## NaCuPaSe4 (P21/m)
DFT (r2SCAN) results
mean Bader charge (Na): 0.88 e
mean Bader charge (Cu): 0.37 e
mean Bader charge (Pa): 2.13 e
mean Bader charge (Se): -0.85 e

## V3Mn4Al (Pmmm)
DFT (r2SCAN) results
mean Bader charge (V): 0.57 e
mean Bader charge (Mn): -0.56 e
mean Bader charge (Al): 0.53 e

## Cs2SrPuO4 (P2/m)
r2SCAN+U results
mean Bader charge (Cs): 0.79 e
mean Bader charge (Sr): 1.57 e
mean Bader charge (Pu): 2.34 e
mean Bader charge (O): -1.37 e

## La4CoZn2 (P21/m)
DFT (r2SCAN) results
mean Bader charge (La): 0.92 e
mean Bader charge (Co): -1.29 e
mean Bader charge (Zn): -1.20 e

## KLiRuF6 (P312)
DFT (r2SCAN) results
mean Bader charge (K): 0.93 e
mean Bader charge (Li): 0.92 e
mean Bader charge (Ru): 2.20 e
mean Bader charge (F): -0.67 e

## CaRh4Sn6 (I-42m)
DFT (r2SCAN) results
mean Bader charge (Ca): 1.42 e
mean Bader charge (Rh): -0.91 e
mean Bader charge (Sn): 0.37 e

## Pd3PtCu12 (P4/mmm)
DFT (r2SCAN) results
mean Bader charge (Pd): -0.40 e
mean Bader charge (Pt): -0.69 e
mean Bader charge (Cu): 0.16 e

## Rh6SiB3 (P21/m)
DFT (r2SCAN) results
mean Bader charge (Rh): -0.23 e
mean Bader charge (Si): 0.97 e
mean Bader charge (B): 0.14 e

## CoInTaS3 (P21/m)
DFT (r2SCAN) results
mean Bader charge (Co): 0.43 e
mean Bader charge (In): 0.70 e
mean Bader charge (Ta): 1.92 e
mean Bader charge (S): -1.02 e

## CuPuSnS3 (P21/m)
DFT (r2SCAN) results
mean Bader charge (Cu): 0.43 e
mean Bader charge (Pu): 1.79 e
mean Bader charge (Sn): 1.08 e
mean Bader charge (S): -1.10 e

## U2Mo3Si4 (P21/c)
DFT (r2SCAN) results
mean Bader charge (U): 1.23 e
mean Bader charge (Mo): 0.25 e
mean Bader charge (Si): -0.80 e

## La2RuZn (P21/m)
DFT (r2SCAN) results
mean Bader charge (La): 1.13 e
mean Bader charge (Ru): -1.54 e
mean Bader charge (Zn): -0.72 e

## La3Ag6In5 (Immm)
DFT (r2SCAN) results
mean Bader charge (La): 1.48 e
mean Bader charge (Ag): -0.57 e
mean Bader charge (In): -0.21 e

## Sr4Nb2O9 (P-1)
DFT (r2SCAN) results
mean Bader charge (Sr): 1.61 e
mean Bader charge (Nb): 2.82 e
mean Bader charge (O): -1.34 e

## Cu2Pd3O8 (C2/m)
r2SCAN+U results
mean Bader charge (Cu): 1.27 e
mean Bader charge (Pd): 1.49 e
mean Bader charge (O): -0.88 e

## Y2ScPt4Ga3 (P-4m2)
DFT (r2SCAN) results
mean Bader charge (Y): 1.82 e
mean Bader charge (Sc): 1.57 e
mean Bader charge (Pt): -1.47 e
mean Bader charge (Ga): 0.22 e

## Zr2TiAg2 (Cmmm)
DFT (r2SCAN) results
mean Bader charge (Zr): 0.28 e
mean Bader charge (Ti): 0.43 e
mean Bader charge (Ag): -0.50 e

## Zr3Fe (Pnma)
DFT (r2SCAN) results
mean Bader charge (Zr): 0.69 e
mean Bader charge (Fe): -2.08 e

## Na4Cd3MoO8 (R-3m)
DFT (r2SCAN) results
mean Bader charge (Na): 0.87 e
mean Bader charge (Cd): 1.24 e
mean Bader charge (Mo): 2.81 e
mean Bader charge (O): -1.25 e

## La5ON4 (Immm)
DFT (r2SCAN) results
mean Bader charge (La): 1.76 e
mean Bader charge (O): -1.45 e
mean Bader charge (N): -1.83 e

## NaCdAuTe2 (Pccm)
r2SCAN+rVV10 results
mean Bader charge (Na): 0.84 e
mean Bader charge (Cd): 0.64 e
mean Bader charge (Au): -0.42 e
mean Bader charge (Te): -0.53 e

## Sc2Ti2Ge2C (I4/mmm)
DFT (r2SCAN) results
mean Bader charge (Sc): 1.57 e
mean Bader charge (Ti): 1.40 e
mean Bader charge (Ge): -1.92 e
mean Bader charge (C): -2.11 e

## RbGdTe4 (P4/nbm)
r2SCAN+rVV10 results
mean Bader charge (Rb): 0.79 e
mean Bader charge (Gd): 1.71 e
mean Bader charge (Te): -0.63 e

## Mg4Pt5Sb4 (R3m)
DFT (r2SCAN) results
mean Bader charge (Mg): 1.64 e
mean Bader charge (Pt): -1.49 e
mean Bader charge (Sb): 0.23 e